First-principles data

- TlSnTeBr (R3m): HSE06 with spin-orbit coupling proportion of conduction band edge spin polarization along one axis, HSE06 hybrid functional 96 %, CB-edge spin splitting Δ_c from HSE06 7 meV, E_g (HSE06+SOC) 0.67 eV, fraction of the valence-band-edge spin texture along a single axis (HSE06) 50 %, VBM spin splitting (HSE06) 206 meV, HSE06 conduction-band-edge Rashba constant 0.38 eV Å
- KNaPb2O3 (C2): HSE06 with spin-orbit coupling proportion of conduction band edge spin polarization along one axis, HSE06 hybrid functional 41 %, CB-edge spin splitting Δ_c from HSE06 190 meV, E_g (HSE06+SOC) 1.61 eV, fraction of the valence-band-edge spin texture along a single axis (HSE06) 60 %, VBM spin splitting (HSE06) 11 meV, HSE06 conduction-band-edge Rashba constant 1.55 eV Å
- lithium aluminum telluride (P3m1): HSE06 with spin-orbit coupling proportion of conduction band edge spin polarization along one axis, HSE06 hybrid functional 50 %, CB-edge spin splitting Δ_c from HSE06 9 meV, E_g (HSE06+SOC) 0.77 eV, VBM spin splitting (HSE06) 0.000 meV, HSE06 conduction-band-edge Rashba constant 0.50 eV Å, HSE06 valence-band-edge Rashba constant 0.00 eV Å
- HTeO2F (P212121): HSE06 with spin-orbit coupling proportion of conduction band edge spin polarization along one axis, HSE06 hybrid functional 100 %, CB-edge spin splitting Δ_c from HSE06 68 meV, E_g (HSE06+SOC) 4.60 eV, VBM spin splitting (HSE06) 54 meV, HSE06 conduction-band-edge Rashba constant 0.43 eV Å, overall single-axis fraction of the CBM spin texture (HSE06) 86 %
- AgPbTeI (P3m1): HSE06 with spin-orbit coupling proportion of conduction band edge spin polarization along one axis, HSE06 hybrid functional 50 %, CB-edge spin splitting Δ_c from HSE06 174 meV, E_g (HSE06+SOC) 0.92 eV, VBM spin splitting (HSE06) 150 meV, HSE06 conduction-band-edge Rashba constant 2.34 eV Å, HSE06 valence-band-edge Rashba constant 0.05 eV Å
- KNa3Pb4O6 (R3): HSE06 with spin-orbit coupling proportion of conduction band edge spin polarization along one axis, HSE06 hybrid functional 46 %, CB-edge spin splitting Δ_c from HSE06 143 meV, E_g (HSE06+SOC) 2.11 eV, fraction of the valence-band-edge spin texture along a single axis (HSE06) 33 %, VBM spin splitting (HSE06) 14 meV, HSE06 conduction-band-edge Rashba constant 1.09 eV Å
- WSeBr4 (I4): HSE06 with spin-orbit coupling proportion of conduction band edge spin polarization along one axis, HSE06 hybrid functional 50 %, CB-edge spin splitting Δ_c from HSE06 76 meV, E_g (HSE06+SOC) 1.98 eV, fraction of the valence-band-edge spin texture along a single axis (HSE06) 77 %, VBM spin splitting (HSE06) 66 meV, linear spin-splitting coefficient at the conduction band minimum (HSE06) 0.35 eV Å
- Rb3Pb3BiO6 (R3): HSE06 with spin-orbit coupling proportion of conduction band edge spin polarization along one axis, HSE06 hybrid functional 50 %, CB-edge spin splitting Δ_c from HSE06 46 meV, E_g (HSE06+SOC) 2.18 eV, fraction of the valence-band-edge spin texture along a single axis (HSE06) 43 %, VBM spin splitting (HSE06) 3 meV, HSE06 conduction-band-edge Rashba constant 0.61 eV Å
- Zr2Te3Cl8 (C2): HSE06 with spin-orbit coupling proportion of conduction band edge spin polarization along one axis, HSE06 hybrid functional 76 %, CB-edge spin splitting Δ_c from HSE06 8 meV, E_g (HSE06+SOC) 1.40 eV, VBM spin splitting (HSE06) 436 meV, linear spin-splitting coefficient at the conduction band minimum (HSE06) 0.11 eV Å, overall single-axis fraction of the CBM spin texture (HSE06) 72 %